First-principles data

* single V adatom on clean RuAl(110): rev-vdW-DF2 (remark: functionals disagree on its spin) distance to the nearest Ru atom (at the easiest hop's saddle) 2.09 Å, height above the clean surface's outermost atom (at the easiest hop's saddle) 1.83 Å, Bader charge (at the easiest hop's saddle) 0.50 e, magnitude of its Hirshfeld spin moment (at the easiest hop's saddle) 2.14 μB
* isolated W adatom on Ru(0001) with 25% Ir in the top layer: r2SCAN+rVV10 (remark: the added element's arrangement is assumed) distance to the nearest Ru atom (at its lowest site) 2.31 Å, height above the clean surface's outermost atom (at its lowest site) 1.73 Å, Bader charge (at its lowest site) 0.61 e, magnitude of its Hirshfeld spin moment (at its lowest site) 0.00 μB